First-principles data

Formula  System  Theory  Potential energy gain after 5.96 fs [eV]  Potential energy gain after 12.97 fs [eV]  Potential energy gain after 21.56 fs [eV]  Potential energy gain after 33.56 fs [eV]  Potential energy gain after 46.82 fs [eV]  Potential energy gain after 63.74 fs [eV]
fluorinated monoclinic HfO2(001), with 7.6 bridging F per nm², then modified (added HF: 0.9 per nm²)  recoil ejection of OH from the surface, kick along the outward normal to the group OH as a whole, which has 2 O-Hf bonds to the surface and whose O lies 0.96 Å below the highest atom, 1.06 nm² cell at 0 K, one trajectory after a recoil of 7.634 eV  r2SCAN molecular dynamics  1.43  3.55  4.76  6.05  6.38  6.56